crystal & system & theory & isotropic hyperfine parameter A$_{iso}$ of ¹⁴N [MHz] & ¹⁴N dipolar HFCC A$_{dip}$ (A∥ = A$_{iso}$ + 2A_dip) [MHz] & C$_Q$(¹⁴N) [MHz] & N↑ − N↓ in the atom's Voronoi cell [electrons] \\
\hline
β-Si$_3$N$_4$ & nearest-neighbor $\mathrm{C_{N}}$–$\mathrm{P_{Si}}$ pair, charge +1, spin 1/2, on the N site with 3 Si at a mean 1.73 Å, about Cs symmetry, nucleus: N with 1 P at 1.66 Å and 2 Si at 1.78 Å, 2.77 Å from the atom with the most spin, mean of 2 alike & DD-PBE0 on HSE06 geometries & 3.58 & 1.28 & -3.18 & 0.019 \\